We ran r²SCAN+rVV10 on La3P2Te (Immm, orthorhombic) and found that its La 5d electron count per atom (filled states) is 2.0, its La 4f electron count per atom (filled states) is 0.2, its EF-referenced center of mass of the occupied La 4f partial DOS is -2.25 eV, its P 3p electron count per atom (filled states) is 3.8, its EF-referenced center of mass of the occupied P 3p partial DOS is -2.44 eV and its Te 5s electron count per atom (filled states) is 1.5. When Sn4Ir3 (R-3m, rhombohedral) is calculated with r²SCAN, the Ir-5d N(EF) per eV per Ir atom is 0.43, the Sn-5s N(EF) per eV per Sn atom is 0.045 and the Sn-5p N(EF) per eV per Sn atom is 0.24. When Na2Pb3NpSe6 (C2/m) is calculated with r²SCAN+rVV10 shifted to the HSE06 gap, the theoretical absorption threshold measured from the band-gap energy is 0.19 eV, the energy at which direct absorption first reaches 10 per micrometre is 2.78 eV, the linear absorption coefficient (direct transitions, 589 nm) is 5.8 per μm and the theoretical maximum power conversion efficiency of a 0.5 μm thick solar cell from direct absorption is 23.6 %. We ran r²SCAN+rVV10 on PdKPSe4 (I4/mcm, tetragonal) and found that its theoretical direct band gap is 1.50 eV. We ran r²SCAN+rVV10 on La3AgN (Pnma) and found that its density of electronic states at εF is 0.62 per eV per atom. We ran r²SCAN on Au3Cu8Sc (P3m1, trigonal) and found that its real part of the dielectric constant at a wavelength of 633 nm is -7.3 and its ε″(633 nm) is 16. We ran r²SCAN on RhNi2Cr (Pmm2, orthorhombic) and found that its total magnetic moment per atom is 0.00 Bohr magnetons per atom. When PuBiCaO6 (P-31c, trigonal) is calculated with r²SCAN, the ΔHf is -2.27 eV atom⁻¹.